{"formula": "AgInSeS", "sg": "I212121", "case": "lattice parameters set to AgGaSeS values", "xc": "LAK", "electron effective mass m* [m₀]": 0.15}
{"formula": "ordered Mg0.125Cd0.5Zn0.375O", "sg": "Pm", "case": "ε_[001] = +1.2%, uniaxial", "xc": "DFT-LDA", "electron effective mass m* [m₀]": 0.09}
{"formula": "ordered Ga0.5Al0.5N", "sg": "P3m1", "case": "ε_[1-100] = +2%, uniaxial", "xc": "AM05", "electron effective mass m* [m₀]": 0.23}
{"formula": "CdZnTe2", "sg": "P3m1", "xc": "GGA-PBEsol", "electron effective mass m* [m₀]": 0.06}
{"formula": "SnCSi2O8", "sg": "C2", "xc": "GGA-PBE", "electron effective mass m* [m₀]": 0.67}
{"formula": "Mg6CdO7", "sg": "R-3m", "xc": "GGA-PBEsol", "electron effective mass m* [m₀]": 0.53}
{"formula": "SrBiSbO6", "sg": "P312", "case": "at 10 GPa", "xc": "GGA-PBEsol", "electron effective mass m* [m₀]": 0.41}
{"formula": "ScHO2", "sg": "Cmc21", "xc": "DFT-LDA", "electron effective mass m* [m₀]": 1.55}
{"formula": "BaSnHf2O6", "sg": "Pmm2", "xc": "GGA-PBE", "electron effective mass m* [m₀]": 0.97}
{"formula": "SrBa2F6", "sg": "P-3m1", "case": "sheared by +1.12% between the [0001] and [11-20] axes", "xc": "optB88-vdW", "electron effective mass m* [m₀]": 0.48}
{"formula": "WO2Cl2", "sg": "Pmc21", "case": "-2% uniaxial strain along [100]", "xc": "DFT-LDA", "remark": "doubtful", "electron effective mass m* [m₀]": 0.65}
{"formula": "ordered Y2Al0.5Ga0.5N3", "sg": "Cm", "xc": "GGA-PBE", "electron effective mass m* [m₀]": 0.29}
{"formula": "polar orthorhombic hafnium(IV) oxide", "sg": "Pca21", "case": "[100] axis strained by +2%, remaining dimensions unchanged", "xc": "GGA-PBEsol", "electron effective mass m* [m₀]": 1.68}
{"formula": "In5AlP6", "sg": "Pm", "case": "-1% equibiaxial strain in (001)", "xc": "GGA-PBE", "electron effective mass m* [m₀]": 0.07}
{"formula": "MgSc2ZrO6", "sg": "P21/c", "xc": "GGA-PBE", "remark": "doubtful", "electron effective mass m* [m₀]": 1.89}
{"formula": "Hg2SO4 (dimercury sulfate)", "sg": "P2/c", "case": "-1% equibiaxial strain in (001)", "xc": "vdW-DF2", "electron effective mass m* [m₀]": 0.32}
{"formula": "PbTeO3", "sg": "P21/m", "case": "+1% uniaxial strain along [010]", "xc": "r²SCAN", "electron effective mass m* [m₀]": 1.54}
{"formula": "PbMg2SeTe2", "sg": "Imm2", "case": "ε_[010] = -1%, uniaxial", "xc": "BLYP+D3", "remark": "doubtful", "electron effective mass m* [m₀]": 0.89}
{"formula": "KBiTi2O6", "sg": "Fm-3m", "case": "under 6 GPa pressure", "xc": "GGA-PBE", "electron effective mass m* [m₀]": 0.29}
{"formula": "Na2ZnBr4", "sg": "Pnma", "case": "+1.6% biaxial strain in the (001) plane", "xc": "GGA-PBEsol", "electron effective mass m* [m₀]": 0.35}
{"formula": "Cu2InGaO4", "sg": "C2/m", "case": "at 7.5 GPa", "xc": "GGA-PBEsol", "electron effective mass m* [m₀]": 0.48}
{"formula": "InGaO3 II", "xc": "GGA-PBEsol", "electron effective mass m* [m₀]": 0.19}
{"formula": "ordered Ge1.5Si1.5N4", "sg": "C2", "case": "+1% equibiaxial strain in (010)", "xc": "GGA-PBEsol", "electron effective mass m* [m₀]": 0.36}
{"formula": "ordered Hf0.75Zr0.25O2", "sg": "P-4m2", "case": "(110) plane strained biaxially by +1.6%, remaining dimensions unchanged", "xc": "DFT-LDA", "electron effective mass m* [m₀]": 0.90}